Computed values

single Zr atom on free-standing graphene with a C monovacancy; RPBE on r2SCAN+rVV10 geometries (remark: not checked against measurements; leaving the opening costs more); barrier to pass through the sheet from where it lands: 4.85 eV
bare Ru(0001), inhibitor layer of butanoic acid (bound by nPrCOOH → C4H7O2* + ½ H2), 1.57 nm² cell; r2SCAN+rVV10 (remark: this method missed its lab check on layers' densities and losses); saturation coverage (until sites run out or further molecules gain over 1.3 eV less than the first): 6.3 molecules per nm²
monoclinic P21/c Hf0.5Zr0.5O2 co-doped with Ge (6.25%) and Ti (6.25%) on the cation sublattice, no applied stress, one SQS realization with cell contents Hf14Zr14Ge2Ti2O64; DFT-HSE06; mean static permittivity (at fixed strain): 20.5; lowest principal static permittivity (at fixed strain): 17.1; middle principal static permittivity (at fixed strain): 21.6; highest principal static permittivity (at fixed strain): 23.0
a-InGaZnO4 (cooling rate 3 K/ps), O atom (neighbours Zn at 1.87 Å (which has 4 O), Ga at 1.90 Å (5 O), In at 2.12 Å (6 O)), defect-free, melt-quenched sample 3, broadened by 1 eV, energy scale aligned to the experimental peak of ZnO; r2SCAN with a full core hole (remark: not checked against measurements; a learned potential made the glass); peak cross-section of the O K-edge absorption (1st of 3 peaks): 1.07 Mb; peak cross-section of the O K-edge absorption (2nd of 3 peaks): 0.74 Mb; peak cross-section of the O K-edge absorption (3rd of 3 peaks): 0.51 Mb